With TASK on r2SCAN+rVV10 geometries, we obtain for a tetragonal PbTiO<sub>3</sub>(001) thin film (space group P4mm) with aluminum (001) top and bottom electrodes shorted together (16 cation planes thick, ending in TiO2 below and PbO above, fcc Al strained to fit the film, abrupt single-domain model, at the bottom electrode) (remark: the same calculation in r2SCAN+rVV10 missed its lab check; carriers spilled into the film in r2SCAN+rVV10, so barriers and fields reflect a pinned band edge, not the interface; an electrode reconstructed; sensitive to the k-mesh; includes any change in the interface's bonding) an n-type SBH difference between polarization states (away from minus toward the electrode) of 0.32 eV.

With PBEsol with a finer k-mesh on r2SCAN+rVV10 geometries, we obtain for a shorted capacitor of polar (Pca21) HfO2 (001) between Ti-ended TiN(111) electrodes (8 cation planes thick, rock-salt TiN strained to fit the film, abrupt single-domain model, polarization counted from cubic fluorite, with 1/2 O added and 1/2 H added for each outermost cation at its top interface, at the bottom electrode) (remark: the same calculation in r2SCAN+rVV10 missed its lab check; includes any change in the interface's bonding) an n-type SBH difference between polarization states (away from minus toward the electrode) of -0.16 eV.

Calculations on a shorted thin-film capacitor of wurtzite-structured Ga<sub>0.67</sub>Sc<sub>0.33</sub>N(0001) with N-terminated ZrN(111) as top and bottom electrodes (monodomain ordered-alloy ferroelectric (zigzag minority-cation chains) 8 cation layers thick, B1 ZrN constrained to its in-plane lattice, abrupt interfaces) with PBEsol with a finer k-mesh on r2SCAN+rVV10 geometries (remark: the same calculation in r2SCAN+rVV10 missed its lab check; an electrode reconstructed; includes any change in the interface's bonding) yield an n-type SBH difference between polarization states (away from minus toward the electrode) of 1.41 eV.

With RPBE on r2SCAN+rVV10 geometries, we obtain for a shorted capacitor of polar (Pca21) Hf0.5Zr0.5O2 (001) between Mo(110) electrodes (8 cation planes thick, ordered alloy, bcc Mo strained to fit the film, abrupt single-domain model, polarization counted from cubic fluorite, with Sc in place of all the outermost cations and 1/2 O removed for each outermost cation at its top interface, at the bottom electrode) (remark: the same calculation in r2SCAN+rVV10 missed its lab check; includes any change in the interface's bonding) an n-type SBH difference between polarization states (away from minus toward the electrode) of -0.02 eV.